crystal & symmetry & theory & V/N [Å3/atom] \\
\hline
potassium trivanadate & P2_1/m & DFT (r2SCAN) & 13.3 \\
V2PdO6 & C2/c & r2SCAN+U & 13.9 \\
GdNa3I6 & C2 & DFT (r2SCAN) & 39.6 \\
HgNa2SiTe4 & I-4 & r2SCAN+rVV10 & 34.5 \\
Ag2InGaS4 & I-4 & hybrid DFT (HSE06) & 23.3 \\
Al36RhTi36Zr35 & R-3m & DFT (r2SCAN) & 18.4 \\
Mo3Ta2 & I4/mmm & optB86b-vdW & 16.4 \\
AlRh6Ti5 & Immm & DFT (LDA) & 13.8 \\
La2C2F & C2/c & DFT (r2SCAN) & 19.2 \\
Bi2La2Ca & P4/mbm & DFT-PBEsol & 32.8 \\
AgHf15Si16 & Cm & DFT (r2SCAN) & 17.0 \\
MnGeB2O6 & R-3 & r2SCAN+U & 9.2 \\